Simulation summary

[HSE06 ΔSCF on r²SCAN+rVV10 geometries] Al2O3 (amorphous, 7.2 surface OH per nm²), surface Al atom (bonded to 5 O, and to O of the adsorbate; 2.0 Å below the adsorbate-free surface's top heavy atom) beside intact adsorbed MeOH, 0.90 nm⁻² coverage (remark: one small patch, and a learned potential made the glass; the surface is metastable, as it has a lower form): binding energy offset of the aluminum 2p3/2 photoemission peak from the substrate's own peak = 0.77 eV